Calculated properties

r²SCAN+U+rVV10 predicts that CaCo4(TeO3)4Br2 (C2/c) has a formation energy of -1.40 eV per atom.
r2SCAN gives a Co3Si(20-21) slab (P63/mmc) a work function of 4.58 eV.
r2SCAN gives CaAl2O4 (P21/m) a calculated density of 3.64 g/cc, a decomposition energy ΔE_d (compound minus competing phases) of -13 meV per atom and a cohesion energy of 6.27 eV per atom. Experimentally, CaAl2O4 (monoclinic, P21/c) has a density of 2.98 g/cm³ (298 K).
r2SCAN gives rock-salt TiC (Fm-3m) a calculated density of 4.91 g/cc, a decomposition energy ΔE_d (compound minus competing phases) of -48 meV per atom, a cohesion energy of 7.13 eV per atom and an electronic density of states at the Fermi level N(E_F) of 0.12 per eV per atom. In experiments on it, the density is 4.92 g/cm³ (cubic, theoretical) and the cohesive energy is 328 kcal/mol.
diffusion Monte Carlo on cohesion (with LDA's fixed nodes, against r²SCAN+rVV10) gives SrMg2Sb2 (P-3m1) a cohesive energy correction ΔE_coh from diffusion quantum Monte Carlo of -0.25 eV per atom.
r2SCAN predicts that a Mn3Fe(001) slab (Pmmm) has a surface energy per unit area of 1.74 J/m².
PBEsol predicts that VCr2C2 (Cmc21) has a formation energy of -0.33 eV per atom.
r2SCAN predicts that SrY2Si3O10 (P-1) has a shear modulus G of 50 GPa and a modulus of elasticity of 129 GPa.